Simulation summary

Ag4SrSb2 (R-3m), same cell size and shape as Ag4SrAs2 by HSE06 hybrid DFT → D(E) averaged from about 0.2 eV below to about 0.2 eV above E_F 0.133 states/eV per atom
SrLuZn2Si2 (P-3m1) by PBEsol+SOC → D(E) averaged from about 0.2 eV below to about 0.2 eV above E_F 0.481 states/eV per atom
L21 VFe2Ga by DFT-LDA → D(E) averaged from about 0.2 eV below to about 0.2 eV above E_F 0.176 states/eV per atom, average Fermi velocity 2.195 10⁵ m/s
V2CuCS2 (P3m1) by TPSS → D(E) averaged from about 0.2 eV below to about 0.2 eV above E_F 0.465 states/eV per atom
Ga2InSbTe6 (Cm) by rVV10 → D(E) averaged from about 0.2 eV below to about 0.2 eV above E_F 0.167 states/eV per atom
Au3GaAlSb5 (R3m) by r2SCAN+SOC → D(E) averaged from about 0.2 eV below to about 0.2 eV above E_F 0.509 states/eV per atom
LaIr (R-3m) by SCAN (remark: doubtful: the average over energy may be far from the value at the Fermi level itself, and can even change the other way) → D(E) averaged from about 0.2 eV below to about 0.2 eV above E_F 0.729 states/eV per atom
BaMg2PtSi (I4mm) by DFT (PBEsol) → D(E) averaged from about 0.2 eV below to about 0.2 eV above E_F 0.468 states/eV per atom, shear modulus (VRH average) 25.52 GPa, Hill-averaged Young's modulus 66.96 GPa, elastic constant C11 100.5 GPa, elastic constant C12 21.98 GPa, elastic constant C13 49.20 GPa
Sc4Co (I4/m), +1% (100) biaxial strain by WC → D(E) averaged from about 0.2 eV below to about 0.2 eV above E_F 1.251 states/eV per atom
HfPd3Zn2 (P4/mmm), same cell size and shape as NbPd3Zn2 by optB86b-vdW → D(E) averaged from about 0.2 eV below to about 0.2 eV above E_F 0.383 states/eV per atom
NbMo4Si (Amm2), -1% [001] uniaxial strain by DFT-LDA → D(E) averaged from about 0.2 eV below to about 0.2 eV above E_F 0.829 states/eV per atom
ZrRhNiZn (F-43m) by DFT (PBEsol) → D(E) averaged from about 0.2 eV below to about 0.2 eV above E_F 0.724 states/eV per atom, average Fermi velocity 3.876 10⁵ m/s
Ti3Ta2Zn (Cmmm) by WC (remark: doubtful: the cells may differ in a second way, such as a distortion that only some of them made, so their differences needn't come from the stated change) → D(E) averaged from about 0.2 eV below to about 0.2 eV above E_F 1.222 states/eV per atom
scandium digermanide (Cmcm) by HSE12s → D(E) averaged from about 0.2 eV below to about 0.2 eV above E_F 0.338 states/eV per atom
boron monoarsenide (P63/mmc) by DFT (PBEsol) → D(E) averaged from about 0.2 eV below to about 0.2 eV above E_F 0.316 states/eV per atom, average Fermi velocity 11.30 10⁵ m/s, energy relative to zinc blende 942.1 meV atom⁻¹
titanium monoaluminide (Fd-3m) by DFT (PBEsol) → D(E) averaged from about 0.2 eV below to about 0.2 eV above E_F 1.080 states/eV per atom, average Fermi velocity 2.936 10⁵ m/s, spin polarisation of the electronic states near the Fermi level -19.28 %, maximum local spin moment 0.883 μB
LaRhP (I41md) by r2SCAN+SOC → D(E) averaged from about 0.2 eV below to about 0.2 eV above E_F 0.526 states/eV per atom
Y4MgAg (P4/mmm) by DFT-LDA → D(E) averaged from about 0.2 eV below to about 0.2 eV above E_F 1.617 states/eV per atom
Ni5As (Cmmm) by HSE06 hybrid DFT → D(E) averaged from about 0.2 eV below to about 0.2 eV above E_F 0.280 states/eV per atom, spin polarisation of the electronic states near the Fermi level -10.82 %, maximum local spin moment 0.963 μB
Zr2AlC (R3m) by HSE12 → D(E) averaged from about 0.2 eV below to about 0.2 eV above E_F 0.199 states/eV per atom, average Fermi velocity 7.083 10⁵ m/s
WCuAl4 (P4/mmm) by r2SCAN meta-GGA → D(E) averaged from about 0.2 eV below to about 0.2 eV above E_F 0.409 states/eV per atom, Drude plasma energy ħω_p averaged over directions 4.415 eV, Drude ħω_p (ab-plane component) 4.335 eV, ω_p ∥ c 4.570 eV, ρ_0λ averaged over transport directions 16.02 10⁻¹⁶ Ω m², ρλ perpendicular to the c-axis 16.19 10⁻¹⁶ Ω m²
chalcopyrite CuTlTe2, -1.5% (001) biaxial strain by r2SCAN+SOC → D(E) averaged from about 0.2 eV below to about 0.2 eV above E_F 0.080 states/eV per atom, strain energy 2.447 meV atom⁻¹, average in-plane normal stress (+ tensile, − compressive) -0.826 GPa
MgAg2Zn3 (P6/mmm) by rev-vdW-DF2 → D(E) averaged from about 0.2 eV below to about 0.2 eV above E_F 0.303 states/eV per atom
TaNbSi2C4 (P3m1), -1.5% biaxial strain in the (10-10) plane by HSE06 hybrid DFT → D(E) averaged from about 0.2 eV below to about 0.2 eV above E_F 0.282 states/eV per atom, strain energy 7.836 meV atom⁻¹, average in-plane normal stress (+ tensile, − compressive) -7.103 GPa